Simulation summary

compound, symmetry, system, functional, remark, result
Hf substituting for one W atom at a depth of 3.1 Å in Si-terminated tetragonal WSi₂(112), -, -, RPBE on rescaled rev-vdW-DF2 geometries, the same calculation in rev-vdW-DF2 missed its lab check on pure metals, reaction energy ΔE for host + Hf(s) → Hf-substituted host + W(s) 0.14 eV; segregation energy ΔE_seg referenced to a like site 5.1 Å beneath the surface (negative values favour this site) -0.26 eV
fluorinated m-HfO₂(-111) with 18.3 F/nm², -, "reaction HfCl3* + F* → Hf vacancy + HfFCl3(g) at a top Hf atom (originally bonded to already come out onto the surface, 6.3 Å from its site, and has 6 F), 1.31 nm² supercell with the surface rebuilt", HSE06-D3(BJ)//r2SCAN+rVV10, "not checked against measurements; the surface has many rebuilt forms, and lower ones may exist; the surface is metastable, as it has a lower form", energy required for desorption of the etch product 2.59 eV
amorphous InZnO_x (In/Zn = 1/3), -, "O atom (neighbours Zn at 2.00 Å (which has 4 O), Zn at 2.02 Å (4 O), Zn at 2.13 Å (4 O), In at 2.16 Å (5 O)), non-defective cell, melt-quench realization 1, spectrum broadened by 1 eV, photon energies calibrated using the experimental ZnO peak", LAK with a full core hole on r2SCAN geometries, such values missed their lab check; a learned potential made the glass, oxygen K-edge photoabsorption onset (defined by σ reaching 0.25 Mb) 531.91 eV; O K-edge absorption centroid position in the 528–548 eV window 538.26 eV; photon energy of the 1st of 3 absorption maxima at the oxygen K edge 533.8 eV; energy of the 2nd of 3 maxima in the oxygen K-edge X-ray absorption spectrum 535.6 eV; energy of the 3rd of 3 absorption maxima at the oxygen K edge 537.7 eV
"XeF2 adsorbed on hydroxylated α-Al2O3(0001), with 15.3 bridging OH per nm²", -, "coverage 0.73 per nm², intact", rev-vdW-DF2//r2SCAN+rVV10, not checked against measurements, "adsorption energy, negative when adsorption is favourable -0.49 eV"
adsorbate-free Ru(0001), -, "surface Ru atom (bonded to 9 Ru, and to O and C of the adsorbate; level with the adsorbate-free surface's top heavy atom; one of 2 alike) beside intact adsorbed CoCp(CO)2, coverage = 0.99/nm2", r2SCAN+rVV10, "at best metastable, as a reacted form is lower", smallest bond length d(Ru–Ru) 2.56 angstrom; longest Ru–Ru bond 2.79 angstrom; Ru–O bond length to the adsorbate 2.16 angstrom; Ru–C bond length to the adsorbate 2.17 angstrom
a-In–Ga–Zn–O with cation ratio In:Ga:Zn = 1:1:4, -, "Ga atom (neighbours O at 1.83, 1.85, 1.85 and 1.87 Å; nearest metal In at 2.86 Å; 3.19 Å from the defect) at interstitial H (charge 0; as H on metal; nearest metals Zn at 1.7 Å, Zn at 1.8 Å, Ga at 3.1 Å, Ga at 3.2 Å and Zn at 3.7 Å)", r2SCAN meta-GGA, a learned potential made the glass; the structure isn't a minimum in HSE06; this form is never the stable one in HSE06, s-channel spin population in the atom's projector augmented-wave sphere -0.002 electrons; p-orbital spin population in the atom's PAW sphere -0.003 electrons; l = 2 spin population in the atom's PAW augmentation sphere 0.003 electrons
hexagonal gallium mononitride, -, "magnesium incorporated on the gallium sublattice, charge 0, spin 1/2, about C1 symmetry, nucleus: Mg with 4 N at 2.03 to 2.05 Å, part of the defect, 2.05 Å from the atom with the most spin", HSE06 hybrid DFT, may not be the lowest state of this charge; the cell is far too small for this state; the isotropic part lacks core polarization, ²⁵Mg Fermi contact term a_iso 2.27 MHz; ²⁵Mg axial hyperfine parameter b (A∥ = a + 2b) -0.18 MHz
perovskite SrTiO3 with 1 Hf for Ti in 4 formula units, -, "(110) film at +2% biaxial strain, space group P1, pseudocubic axes a ≤ b, single domain at 0 K and fixed strain", DFT-LDA, "the same calculation in r2SCAN+rVV10 missed its lab check; for one orientation of the dopants; the cell is polar, so this may be a frozen ferroelectric's response; omits the quantum motion that keeps real SrTiO3 non-polar", lowest principal static k-value 47.9; intermediate principal component of the diagonalized static dielectric tensor 93.9; maximum static dielectric eigenvalue ε_max 146
NO* on Co/Si-terminated CoSi₂(110), -, 1.21 nm² surface supercell, rev-vdW-DF2, not checked against measurements, integral adsorption energy per adsorbate at 0.8 nm⁻² (negative if bound) -2.17 eV; integral adsorption energy per adsorbate at 3.3 nm⁻² (negative if bound) -2.18 eV; integral adsorption energy per adsorbate at 4.9 nm⁻² (negative if bound) -2.15 eV; integral adsorption energy per adsorbate at 6.6 nm⁻² (negative if bound) -2.16 eV; integral adsorption energy per adsorbate at 8.2 nm⁻² (negative if bound) -2.14 eV; integral adsorption energy per adsorbate at 9.9 nm⁻² (negative if bound) -2.11 eV
one Mo atom on free-standing monolayer 1H-MoS2 with three empty S columns about one ring, -, -, HSE06+rVV10 on r2SCAN+rVV10 geometries, the same calculation in r2SCAN+rVV10 missed its lab check, "binding strength at the deepest site, measured from the isolated atom (positive if bound) 5.24 eV; ΔETS for atom permeation, referenced to the gas-phase atom -3.35 eV; most favourable site energy, adatom on the perfect sheet taken as zero -4.03 eV; energy relative to an adatom on the pristine sheet at the transition state for passing through -2.14 eV"
amorphous In-Ga-Zn oxide (In:Ga:Zn = 2:2:1), -, "O atom (bonded to 4 In at 2.06 to 2.34 Å), defect-free, quenched sample 4", LAK on r2SCAN geometries, such values missed their lab check; a learned potential made the glass, ¹⁷O C_Q -2.12 MHz
rutile GeO2, P42/mnm, "vacancy of O, charge +1, spin 1/2, about C2v symmetry, nucleus: O with 3 Ge at 1.88 to 1.91 Å, 1.88 Å from the atom with the most spin, mean of 2 alike", r2SCAN on HSE06 geometries, this charge is never the stable one, e²qQ/h for ¹⁷O 8.20 MHz; ∫(ρ↑ − ρ↓) dV over the atom's Voronoi cell 0.024 electrons
alpha-germanium, -, "pair made of silicon at a substitutional site and an oxygen interstitial defect, at the measured lattice, charge 0, atom: Si with 1 O at 1.61 Å and 3 Ge at 2.37 to 2.39 Å, part of the defect", PBEsol ΔSCF on r2SCAN geometries, such values missed their lab check; one k-point can split like atoms by about 0.3 eV; the frozen core may make Si's shifts 10 to 20% too large, Si 2p XPS chemical shift vs. Si on the Ge site (q = 0) 0.32 eV
the gas-phase dissociative electron attachment e⁻ + InH(NEt2) → In(NEt2) + H⁻, -, -, r2SCAN-D4//ωB97X-D3(BJ), not checked against measurements, minimum energy thermochemically required for the reaction at 0 K 0.45 eV
atomic Cl adsorbate/NiSi(111) (mixed Ni/Si termination), -, -, rev-vdW-DF2, -, change in zero-point vibrational energy (ZPVE) upon adsorption 0.03 eV; adsorbate net charge from Bader charge analysis -0.73 e; adsorption-induced work function change at a coverage of one adsorbate per 1.16 nm² 0.16 eV; largest harmonic frequency of the adsorbed species 321 cm-1
reaction BC* → B* + C* on Si-terminated IrSi(011) (axes b < a < c), -, -, rev-vdW-DF2, -, "B-C separation at the saddle point for the dissociating bond 2.25 angstrom; ν_imag of the transition state (magnitude, slab frozen) 65 cm-1; transition-state net Bader charge of the adsorbate -1.13 e; change in forward activation energy on including zero-point energy -0.06 eV"